Crystal, System, Method, Remark, Result
V_O with added H near the a-SiO2/a-InGaZnO4 interface, "2.2 Å deep in a-InGaZnO4, measured from interface 1", HSE06, one site in one model; a lower structure may be missing; the passivant doesn't stay bonded at the defect; includes a wider rearrangement of the stack; its depth differs with its charge; not checked against measurements, "reaction energy of passivation with H2 as the atomic reservoir, EF at midgap of amorphous InGaZnO4 (negative if exothermic) -2.15 eV"
V_O with added H near the a-Al2O3/a-InGaZnO4 interface, "1.5 Å deep in a-InGaZnO4, measured from interface 1", HISS, one site in one model; a nearby site is lower; a lower state of another sort isn't counted; a lower structure may be missing; the passivant doesn't stay bonded at the defect; not checked against measurements, "reaction energy of passivation with H2 as the atomic reservoir, EF at midgap of amorphous InGaZnO4 (negative if exothermic) -2.36 eV"
V_O with 2 added H near the a-Al2O3/a-InGa3Zn2O8 interface, "0.3 Å deep in a-InGa3Zn2O8, measured from interface 1", HISS, one site in one model; includes a wider rearrangement of the stack; a lower structure may be missing; the passivant doesn't stay bonded at the defect; a nearby site is lower; a lower state of another sort isn't counted; an unsure charge correction; its depth differs with its charge; not checked against measurements, "reaction energy of passivation with H2 as the atomic reservoir, EF at midgap of amorphous InGa3Zn2O8 (negative if exothermic) -1.81 eV"
carbon substituting for silicon with added hydrogen close to the interface of SiO2 with the (0001) and (000-1) faces of 4H-SiC, "depth 0.8 Å in the 4H-SiC, SiO2 on Si-face (0001), interface 1", HISS, one site in one model; the passivant doesn't stay bonded at the defect; not checked against measurements, "energy of the passivation reaction with atoms taken from or returned to H2 molecules, for a Fermi level in the middle of the 4H-SiC band gap (negative when exothermic) -0.45 eV"
Si_In + H near the interface of amorphous Al2O3 on amorphous In3GaZn2O8, "2.3 Å deep in a-In3GaZn2O8, measured from interface 1", HSE06, one site in one model; includes a wider rearrangement of the stack; not checked against measurements, "reaction energy of passivation with H2 as the atomic reservoir, EF at midgap of amorphous In3GaZn2O8 (negative if exothermic) -1.99 eV"
an O vacancy with added H near the interface of amorphous Al2O3 on bixbyite In2O3(001), 0.0 Å into the bixbyite In2O3 from interface 1, HISS, one site in one model; the passivant doesn't stay bonded at the defect; a nearby site is lower; a lower state of another sort isn't counted; not checked against measurements, "passivation reaction energy with respect to H2 molecules, with the Fermi level at midgap of bixbyite In2O3 (negative = exothermic) -1.44 eV"